Simulation summary

hexagonal Au2InSn (P-6m2) (1/1 SL) was studied in AM05, where its DOS within ~0.4 eV of EF equals 0.328 states/eV per atom.
tetragonal Nb5Pd (P4/mmm) was studied in WC, where its DOS within ~0.4 eV of EF equals 1.062 states/eV per atom.
Within LDA, TiFe2Al (P4/mmm) is found to have a DOS within ~0.4 eV of EF of 1.244 states/eV per atom and a largest local spin magnetic moment μ_spin of 0.000 μB.
cubic TiCo2Si (Fm-3m) was studied in r²SCAN, where its DOS within ~0.4 eV of EF equals 0.219 states/eV per atom, its spin polarization P close to the Fermi level equals 98.86 % and its largest local spin magnetic moment μ_spin equals 1.151 μB.
cubic TaCo4Cu (F-43m) was studied in v2-sregTM, where its DOS within ~0.4 eV of EF equals 1.044 states/eV per atom, its spin polarization P close to the Fermi level equals -39.97 % and its largest local spin magnetic moment μ_spin equals 1.049 μB.
Within LDA, cubic Sc2IrCo (Fm-3m) is found to have a DOS within ~0.4 eV of EF of 0.448 states/eV per atom, a spin polarization P close to the Fermi level of 3.76 % and a largest local spin magnetic moment μ_spin of 0.148 μB.
Within r²SCAN, rhombohedral Hf3Nb3Si2 (R32) (1/1 SL) is found to have a DOS within ~0.4 eV of EF of 1.075 states/eV per atom.
Within HSE06, L12 MnNi3 is found to have a DOS within ~0.4 eV of EF of 0.300 states/eV per atom, a spin polarization P close to the Fermi level of -29.45 % and a largest local spin magnetic moment μ_spin of 3.840 μB. As measured, MnNi3 (Pm-3m) has an ordered moment of 3.18 μB (Cu3Au type, ordered, for Mn, 298 K, neutron diffraction).